Simulation summary

[PBEsol+D3] tolbachite (CuCl₂) in C2/m, two-dimensional crystal, 1 ML: E_vac − E_CBM = 6.20 eV
[HSE06@PBE] Sb₂SeTe₂ in R3m, two-dimensional crystal, 1 ML (remark: doubtful): E_vac − E_CBM = 3.82 eV
[HSE06@PBE] zinc-blende CdS (110) surface, 8.4 Å thick: E_vac − E_CBM = 4.19 eV; vs experiment: CdS (P63mc): electron affinity 4.5 eV (n-type)
[PBEsol] GaN (112̄0) surface, 11.1 Å thick: E_vac − E_CBM = 4.13 eV; vs experiment: GaN (P63mc): electron affinity 4.1 eV
[LAK] CaMgTe2 in P3m1, (11-20) surface, 11.8 Å film: E_vac − E_CBM = 2.52 eV
[HSE06@PBE] CdH2O2 in P-3m1, sheet, 3 layers: E_vac − E_CBM = 2.05 eV
[HSE06@PBE] ordered Mg₀.₅Zn₀.₅O (112̄0) surface in P3m1, 6.5 Å thick: E_vac − E_CBM = 3.27 eV
[PBEsol] rutile TiO2 in P42/mnm, (110) surface, 13.1 Å film: E_vac − E_CBM = 5.34 eV; vs experiment: TiO2 (rutile, P42/mnm): electron affinity 4 eV
[PBEsol] Ga₃AsSb₂ (112̄0) surface in P3m1, 8.5 Å thick: E_vac − E_CBM = 4.01 eV
[PBE] HfSSe in P3m1, sheet, 3 layers: E_vac − E_CBM = 5.16 eV
[HSE06@PBE] HfZr₂Se₆ in R3̄, two-dimensional crystal, 1 ML: E_vac − E_CBM = 4.64 eV
[LDA] CsICl2 in R-3m, (11-20) surface, 15.0 Å film: E_vac − E_CBM = 3.91 eV
[revPBE+D3(BJ)] ordered In₀.₅Ga₀.₅Se in R3m, two-dimensional crystal, 3-layer (remark: doubtful): E_vac − E_CBM = 4.11 eV
[HSE06] ordered Si₀.₅Sn₀.₅ (100) surface in Imm2, 8.4 Å thick hydrogen-passivated film: E_vac − E_CBM = 3.20 eV
[PBEsol] ordered In₀.₈Ga₀.₂Sb (100) surface in Imm2, 4.6 Å thick: E_vac − E_CBM = 3.80 eV
[revPBE] Zn2SO in P4/mmm, (110) surface, 4.7 Å film: E_vac − E_CBM = 4.02 eV
[HSE06@PBE] Ag₂O, film, in (111) orientation,, ≈8 Å thick, O → Se substitution at the outermost O sites: E_vac − E_CBM = 4.14 eV
[optB88-vdW] MoO₃-II, two-dimensional crystal, 1 ML: E_vac − E_CBM = 7.04 eV; vs experiment: MoO3 (Pnma): electron affinity 6.4 eV
[r²SCAN+D3(BJ)-ATM] ordered GaP₀.₂As₀.₈ (112̄0) surface in R3m, 4.0 Å thick: E_vac − E_CBM = 3.65 eV
[HSE06] BN, two-dimensional crystal: E_vac − E_CBM = 1.00 eV
[PBE+D3(BJ)] BiSbSe2Te in C2/m, sheet, 2 layers: E_vac − E_CBM = 4.74 eV
[PBE] ZnSe, film, in (110) orientation,, ≈12 Å thick, Se → Te substitution at the outermost Se sites: E_vac − E_CBM = 3.78 eV
[revTPSS] ordered Sb₂Se₁.₅Te₁.₅, sulfur-for-selenium substitution (6-fold site) in a sheet, substitution level 1/6: E_vac − E_CBM = 4.61 eV
[HSE06+D3(BJ)-ATM] chalcopyrite NaPN2 in I-42d, (110) surface, 8.8 Å film: E_vac − E_CBM = 1.75 eV